Computed values

crystal	symmetry	functional	atomic volume [Å^3/atom]
ZrSi3O8	Pm, monoclinic	MACE-MPA-0 (machine-learned potential)	14.2